First-principles data

With HSE06 with spin–orbit coupling, we obtain for holes in BaCuScTe3 (Cmcm) a thermoelectric power at 300 K and a carrier density of 1e+18 cm⁻³ of 342 μV K⁻¹, a thermoelectric power at 300 K and a carrier density of 1e+19 cm⁻³ of 162 μV K⁻¹ and a thermoelectric power at 300 K and a carrier density of 1e+20 cm⁻³ of 64 μV K⁻¹.

Calculations on conduction-band electrons in cubic Zn3Sb4O6F6 (I-43m) with r2SCAN with spin–orbit coupling yield a thermoelectric power at 300 K and a carrier density of 1e+18 cm⁻³ of -485 μV K⁻¹, a thermoelectric power at 300 K and a carrier density of 1e+19 cm⁻³ of -289 μV K⁻¹, a thermoelectric power at 300 K and a carrier density of 1e+20 cm⁻³ of -117 μV K⁻¹ and a thermoelectric power at 300 K and a carrier density of 1e+21 cm⁻³ of -29 μV K⁻¹.

Calculations on conduction-band electrons in perovskite NaMgH3 with HSE06 with spin–orbit coupling yield a thermoelectric power at 300 K and a carrier density of 1e+18 cm⁻³ of -403 μV K⁻¹, a thermoelectric power at 300 K and a carrier density of 1e+19 cm⁻³ of -218 μV K⁻¹, a thermoelectric power at 300 K and a carrier density of 1e+20 cm⁻³ of -100 μV K⁻¹ and a thermoelectric power at 300 K and a carrier density of 1e+21 cm⁻³ of -57 μV K⁻¹.

Calculations on p-type carriers in cubic Y2MgSe4 (Fd-3m) with HSE06 with spin–orbit coupling yield a thermoelectric power at 300 K and a carrier density of 1e+18 cm⁻³ of 526 μV K⁻¹, a thermoelectric power at 300 K and a carrier density of 1e+19 cm⁻³ of 329 μV K⁻¹, a thermoelectric power at 300 K and a carrier density of 1e+20 cm⁻³ of 149 μV K⁻¹ and a thermoelectric power at 300 K and a carrier density of 1e+21 cm⁻³ of 42 μV K⁻¹.

Calculations on p-type carriers in monoclinic CsGaHP3O10 (C2) with HSE06 with spin–orbit coupling (remark: The holes are so heavy that they may hop rather than move in bands, which the calculation assumes) yield a thermoelectric power at 300 K and a carrier density of 1e+18 cm⁻³ of 770 μV K⁻¹, a thermoelectric power at 300 K and a carrier density of 1e+19 cm⁻³ of 571 μV K⁻¹, a thermoelectric power at 300 K and a carrier density of 1e+20 cm⁻³ of 373 μV K⁻¹ and a thermoelectric power at 300 K and a carrier density of 1e+21 cm⁻³ of 175 μV K⁻¹.

Calculations on p-type carriers in cubic ZnIn2S4 with HSE06 with spin–orbit coupling yield a thermoelectric power at 300 K and a carrier density of 1e+18 cm⁻³ of 742 μV K⁻¹, a thermoelectric power at 300 K and a carrier density of 1e+19 cm⁻³ of 543 μV K⁻¹, a thermoelectric power at 300 K and a carrier density of 1e+20 cm⁻³ of 345 μV K⁻¹ and a thermoelectric power at 300 K and a carrier density of 1e+21 cm⁻³ of 150 μV K⁻¹.

With HSE, we obtain for electrons in RbNdO2 (R-3m) a thermoelectric power at 300 K and a carrier density of 1e+18 cm⁻³ of -531 μV K⁻¹, a thermoelectric power at 300 K and a carrier density of 1e+19 cm⁻³ of -334 μV K⁻¹, a thermoelectric power at 300 K and a carrier density of 1e+20 cm⁻³ of -152 μV K⁻¹ and a thermoelectric power at 300 K and a carrier density of 1e+21 cm⁻³ of -41 μV K⁻¹.

With HSE06 with spin–orbit coupling, we obtain for conduction-band electrons in cubic CdZn3Se4 (P-43m) a thermoelectric power at 300 K and a carrier density of 1e+18 cm⁻³ of -235 μV K⁻¹, a thermoelectric power at 300 K and a carrier density of 1e+19 cm⁻³ of -82 μV K⁻¹ and a thermoelectric power at 300 K and a carrier density of 1e+20 cm⁻³ of -22 μV K⁻¹.

With r2SCAN with spin–orbit coupling, we obtain for p-type carriers in tetragonal AgCNH2S2 (I-42d) a thermoelectric power at 300 K and a carrier density of 1e+18 cm⁻³ of 725 μV K⁻¹, a thermoelectric power at 300 K and a carrier density of 1e+19 cm⁻³ of 527 μV K⁻¹, a thermoelectric power at 300 K and a carrier density of 1e+20 cm⁻³ of 330 μV K⁻¹ and a thermoelectric power at 300 K and a carrier density of 1e+21 cm⁻³ of 143 μV K⁻¹.

Calculations on conduction-band electrons in elpasolite K2NaAlF6 with HSE06 with spin–orbit coupling yield a thermoelectric power at 300 K and a carrier density of 1e+18 cm⁻³ of -413 μV K⁻¹, a thermoelectric power at 300 K and a carrier density of 1e+19 cm⁻³ of -221 μV K⁻¹ and a thermoelectric power at 300 K and a carrier density of 1e+20 cm⁻³ of -72 μV K⁻¹.

Calculations on conduction-band electrons in LiNbO3-type ZnTiO3 (R3c) with r2SCAN with spin–orbit coupling yield a thermoelectric power at 300 K and a carrier density of 1e+18 cm⁻³ of -811 μV K⁻¹, a thermoelectric power at 300 K and a carrier density of 1e+19 cm⁻³ of -613 μV K⁻¹, a thermoelectric power at 300 K and a carrier density of 1e+20 cm⁻³ of -415 μV K⁻¹ and a thermoelectric power at 300 K and a carrier density of 1e+21 cm⁻³ of -223 μV K⁻¹.

Calculations on electrons in Ba4YCuW2O12 (P4/mmm) with r2SCAN with spin–orbit coupling (remark: The undoped crystal's own electrons and holes change the coefficient by 10 μV/K or more up to 10¹⁹ per cm³ at 300 K, up to 10²⁰ at 600 K and up to 10²⁰ at 900 K, and the second set's often at heavier doping and lower temperature too. Those values hang on the gap, and on giving electrons and holes the same relaxation time. r2SCAN usually makes a gap too narrow. HSE06 gives these bands a gap of 1.37 eV) yield a thermoelectric power at 300 K and a carrier density of 1e+18 cm⁻³ of -95 μV K⁻¹, a thermoelectric power at 300 K and a carrier density of 1e+19 cm⁻³ of -167 μV K⁻¹, a thermoelectric power at 300 K and a carrier density of 1e+20 cm⁻³ of -130 μV K⁻¹ and a thermoelectric power at 300 K and a carrier density of 1e+21 cm⁻³ of -16 μV K⁻¹.